SevenNet-0 (machine-learned potential) gives O1 Te1 Y1 [No. 64] an elastic Debye temperature of 249.5 K.
rVV10 gives a sheet of BiSeI [P21/m] (1 layer) a cleavage energy of 0.29 J/m2.
DFT (r2SCAN) predicts that Bi1 Ga1 O3 [No. 62] has a theoretical widest gap near the Fermi level of 3.377 eV and a theoretical gap between filled and empty levels of 3.377 eV.
DFT-PBEsol predicts that the (110) surface of AuZn2Ga [P4/mmm] (7.4 Å film) has a work function of 4.49 eV.
DFT-PBEsol predicts that As1 Cu1 S1 Si1 [No. 160] (remark: without LO-TO splitting) has a highest zone-center phonon frequency of 548 cm-1.
DFT-PBEsol gives Au2Cu2Sn3Bi [P3m1] an elastic constant C33 of 160.8 GPa, an elastic constant C44 of 37.78 GPa, a Poisson's ratio (Hill average) of 0.356, a longitudinal speed of sound in a polycrystal of 3.440 km/s, a transverse speed of sound in a polycrystal of 1.625 km/s and an elastic Debye temperature of 197.1 K.
GW (G₀W₀@PBEsol) gives Hf2TeSeH2I2 [Pm] a theoretical band gap of 2.25 eV.
DFT (LDA) gives Cu2 Se4 Sn1 Tl2 [No. 42] a theoretical band gap of 0.00 eV.
DFT-PBEsol gives a neutral vacancy on the lithium sublattice in Ga1 Li1 O4 Zn2 [No. 121] (32-atom cell, from the pure elements) a formation energy of 5.01 eV.
DFT-PBEsol predicts that a neutral vacancy on the iron sublattice in Fe1 Ga1 Ir1 [No. 189] (27-atom cell) has a density of states within about 0.4 eV of the Fermi level of 0.677 states/eV per atom, a spin polarisation near the Fermi level of -19.47 %, a net spin moment of the cell of 23.22 μB and a largest spin moment on one atom of 2.768 μB.
DFT (r2SCAN) predicts that a neutral vacancy on the magnesium sublattice (site 1 of 2) in La5 Mg4 Sr1 [No. 123] (40-atom cell, from the pure elements) has a formation energy of 1.31 eV.
DFT-PBEsol gives a neutral vacancy on the indium sublattice (next to 1 Al, 4 In and 7 Mg) in Al1 In6 Mg5 [No. 71] (36-atom cell, from the pure elements) a formation energy of 0.81 eV.
DFT-PBEsol predicts that a neutral Al vacancy (next to 3 Ag and 9 Al) in Ag2Al3 [R-3m] (35-atom cell, Al-rich) has a formation energy of 1.08 eV.
rVV10 gives Te6 V2 Zr1 [No. 12] (remark: without LO-TO splitting) a highest zone-center phonon frequency of 230 cm-1.
DFT-PBEsol predicts that ordered FeCo$_{2}$In$_{0.75}$Ga$_{0.25}$ [No. 221] has a net magnetic moment of 1.27 μB/atom.
DFT (r2SCAN) predicts that the (010) surface of EuH2 [Pnma] (7.3 Å film) (remark: doubtful: it includes the strain energy of another functional's geometry) has a surface energy of 0.77 J/m2.